DFT results

InAlN2 [P3m1], neutral N interstitial, 36-atom cell by HSE06@PBE → calculated maximum gap around the Fermi energy 1.217 eV, calculated E_LUMO − E_HOMO 1.217 eV, cell spin magnetic moment 1 μ_B, maximum local spin moment 0.221 μ_B [expt.: Al0.5In0.5N (alloy, wurtzite, P63mc): optical gap 2.56 eV (film, sputtered on sapphire, degenerate n-type 10^20-10^21 cm-3, Burstein-Moss shifted)]
Pt2Cu3 [No. 166] by EAM (force field) → lowest optical phonon frequency at Γ (imaginary shown as negative) 50.96 cm^-1
Ga4AlAs5(100) slab [No. 82], 13.6 Å thick layer by GGA-PBE → valence band maximum below the vacuum level 4.45 eV
Ti3MoN2 [Imm2], (010) surface, 8.3 Å film by r²SCAN → workfunction 3.58 eV